{"formula": "BiIr4La2Sb3", "sg": "P-4m2", "xc": "r²SCAN", "magnetic moment per atom [μB/atom]": 0.08}